BaMnB<sub>2</sub>O<sub>5</sub> [P2<sub>1</sub>/c] / r²SCAN+U / effective electron mass at 28° to the a direction: 0.57 mₑ / electron effective mass m<sub>e</sub>* along the b direction: 0.65 mₑ / electron m* at 28° relative to the a–b plane normal: 0.70 mₑ
La3TiO6 [Cmc21] / r²SCAN+U / saturation magnetization: 0.072 T
SrPd5Si2 [Immm] / r2SCAN / electronic DOS at the Fermi energy: 0.38 per eV per atom
D03 Ta<sub>3</sub>W [Fm-3m] / r2SCAN / ħω_p: 8.36 eV / Fermi-surface rms average of v<sub>F</sub>: 6.93 ×10⁵ m/s / product of electrical resistivity ρ and carrier mean free path λ: 5.09 ×10⁻¹⁶ Ω m²